DFT results

We ran PET-OMat-S (machine-learned potential) on Zr2TiPd5 (space group I4/mmm) (remark: doubtful: the cell and its end members may not have kept one structure) and found that its enthalpy of mixing ΔH_mix from the P4/mmm end members Ti₃Pd₅ and Zr₃Pd₅ is 5.728 meV per atom.